DFT results

## TbRhSi3 [I4mm]
GGA-PBE results
density of electronic states g(E) within roughly 0.2 eV on either side of the Fermi level: 1.061 states/eV per atom
spin polarisation in the vicinity of the Fermi level: -72.70 %
maximum atom-resolved spin moment: 5.679 Bohr magnetons

## Pt2Cd3Sn [R3m]
optB88-vdW results
density of electronic states g(E) within roughly 0.2 eV on either side of the Fermi level: 0.470 states/eV per atom